Calculated properties

| formula | system | functional | remark | result |
|---|---|---|---|---|
| formation of the In(O2CH)⁺/O2CH⁻ ion pair in electron collisions with free In(O2CH)2 molecules | - | ωB97M-V//ωB97X-D3(BJ) | not checked against measurements | thermochemical threshold at 0 K 7.83 eV |
| CH3CNC* decomposition to CH3C* + CN* on an Ni-terminated δ-Ni2Si(100) slab with axes labelled so that b < a < c | - | RPBE//rev-vdW-DF2 | not checked against measurements | ΔE of reaction with adsorbates at infinite separation -0.36 eV |
| amorphous In-Ga-Zn-O (In:Ga:Zn = 2:1:1) | In atom (bonded to 5 O; 2.63 Å from the defect) at interstitial H (charge -1; as a hydroxyl; nearest metals In at 2.6 Å, In at 2.7 Å, Zn at 2.8 Å, Ga at 2.8 Å and Zn at 3.2 Å) | LAK on r2SCAN geometries | such values missed their lab check, which had only other elements; a learned potential made the glass; it may ionize in a larger cell; metals trap two of the electrons, and in HSE06 such forms are almost never as stable as charge +1; the sign means little, as η is near 1 | ¹¹⁵In quadrupolar coupling constant C_Q -171 MHz |
| Mo(110) (clean surface) | F atom (bonded to 3 Mo of the surface; one of 2 alike) of reacted F2 (split into 2 × F (on Mo)), coverage 0.89 per nm² | r2SCAN on r2SCAN+rVV10 geometries | other products may be lower | Bader charge on F in the ground state -0.74 e; F Bader charge (core-hole state, incl. hole charge) -0.08 e; number of electrons gained by the adsorbate on core-hole formation from Bader analysis, which overestimates the charge transfer 0.36; highest minus lowest initial-state F 1s core-level shift (CLS) among like atoms 0.06 eV |